Computed values

The recoil ejection of F from the surface of F-modified H-Si(111) (originally one H on each top Si, 7.8 F/nm² in place of H) (F knocked outward at 0° to the surface normal, no atom higher, 1 F-Si bond to the substrate, 1.15 nm² supercell at 0 K) was studied in r2SCAN (remark: this method missed its lab check on differences between elements' cohesive energies), where its frozen-atom removal energy (to take neutral F far away with every atom frozen) equals 5.72 eV.